DFT results

When a polar o-phase (Pca21) Hf0.5Zr0.5O2 (010) film with 6 layers of metal ions and vacuum on both sides (polar axis c, Hf and Zr in alternate planes, with 4 H2O taken up on each face per 27 Å² cell) is calculated with HSE06 on r2SCAN+rVV10 geometries (remark: not checked against measurements), the E − E_ref (ref.: bulk monoclinic P21/c with isolated H2O at 0 K) is -118.6 meV per cation.
We ran r2SCAN on r2SCAN+rVV10 geometries on a free-standing (010) film of 6 cation layers cut from non-polar orthorhombic (Pbcn) HfO2 (indexed on a 4.9 × 5.7 × 5.2 Å cell, with 1 H2O taken up on each face per 25 Å² cell) (remark: not checked against measurements; it may have no barrier to the lower form; only metastable) and found that its E − E_ref (ref.: bulk monoclinic P21/c with isolated H2O at 0 K) is 263.8 meV per cation.